| formula | symmetry | case | method | remark | result |
|---|---|---|---|---|---|
| Ni6W7 | R-3m | (10-11) surface plane, 4.1 Å film | r2SCAN+rVV10 | - | work function 4.73 eV |
| Ca2Ni | Pnma | - | hybrid DFT (HSE06) | doubtful: it includes the strain energy of another functional's geometry | ΔEf -0.07 eV per atom |
| Ba2O6PbTi | Fm-3m | N_O defect, 1 in 18 | DFT (r2SCAN) | - | total magnetization of the cell 1.001 μB; highest spin magnetic moment among all atomic sites 0.611 μB |
| IrIn3 | Pnma | (110) surface, 13.9 Å film | r2SCAN+SOC | - | work function 4.24 eV |
| BaBi4Cl2O6 | I4/mmm | Br_Cl defect, 1 in 4 | PET-OMAD-S (machine-learned potential) | doubtful: it includes the strain energy of another functional's geometry | substitution energy E_sub 0.24 eV |
| Ba2MnO6Po | Fm-3m | (110) surface plane, 8.7 Å film | r2SCAN+rVV10 | not the ground state | magnetic moment 0.30 μ_B/atom |
| InPt2Sc | P4/mmm | - | PET-MAD-S 1.6 (machine-learned potential) | - | volume 17.7 A^3/atom |
| Pt2S10Sn3 | P-3m1 | neutral Sn_Pt defect, 45-atom cell, from the pure elements | rev-vdW-DF2 | - | defect formation energy -0.31 eV |
| Ir5Nb2Ta2 | Immm | - | hybrid DFT (HSE06) | - | theoretical energy band gap 0.00 eV |
| GaMg6Zn | Amm2 | neutral V_Zn defect, 32-atom cell | DFT (r2SCAN) | - | DOS within ~0.4 eV of EF 0.346 states/eV per atom |
| C4OTi5 | Immm | - | r2SCAN+rVV10 | - | DOS within ~0.2 eV of EF 0.252 states/eV per atom |
| Fe3Pt2Ni | C2/m | (010) surface, 7.9 Å film | r2SCAN+rVV10 | - | DOS within ~0.2 eV of EF 0.601 states/eV per atom; spin polarization near the Fermi level -47.82 %; highest spin magnetic moment among all atomic sites 3.267 μB |
| GeHgK2Se4 | I-42m | (100) surface plane, 15.9 Å film | HISS | - | ionization potential 6.38 eV |
| FeNb6Sn | Pm-3 | Pb_Sn defect, 1 in 4 | DFT (r2SCAN) | - | spin polarization near the Fermi level 19.49 %; total magnetization of the cell 5.67 μB; highest spin magnetic moment among all atomic sites 2.692 μB |
| Ta4MoC4 | I4/m | (100) surface, 3.5 Å film | PBEsol+DMFT | - | largest paramagnetic-state d-shell local moment at long times 1.257 μB; largest instantaneous d-shell magnetic moment 2.117 μB |
| UVC2 | Pnma | (100) surface, 8.3 Å film | DFT (PBEsol) | - | mean NN distance 2.052 angstrom; slab thickness between the outermost nuclei 7.143 angstrom; minimum interatomic distance 1.891 angstrom |
| ordered SnSe1.5Te0.5 | Pmn21 | - | HSE12s | doubtful: the gap is so narrow that the bands may be inverted | electron band mass 0.25 m_e |
| GdPd2Si | Pnma | (001) surface plane, 8.3 Å film | DFT (PBEsol) | - | specific surface energy 1.57 J m⁻² |
| Ti2Ta2Ru3Cu | R3m | Ni substituting for Cu, 1 in 4 | BEEF-vdW | doubtful: it includes the strain energy of another functional's geometry | substitution energy E_sub -0.61 eV |
| MoSi2-type AlAu2 | I4/mmm | (100) surface plane, 8.3 Å film | hybrid DFT (HSE06) | - | work function 4.52 eV |
| Ba3Pt4Sn4 | I-42m | La_Ba defect, 1 in 9 | r2SCAN+SOC | - | DOS within ~0.4 eV of EF 0.571 states/eV per atom |
| AuZr8 | I4/mmm | (100) surface plane, 9.5 Å film | hybrid DFT (HSE06) | - | work function 3.41 eV |
| inverse perovskite Ba3OPb | Pm-3m | - | DFT (PBEsol) | - | shear modulus (VRH average) 26.70 GPa; E_VRH 65.31 GPa; c11 73.04 GPa; c12 22.50 GPa; c44 27.69 GPa; VRH Poisson's ratio 0.223 |
| CoIn | P6/mmm | - | DFT (r2SCAN) | - | theoretical energy band gap 0.00 eV |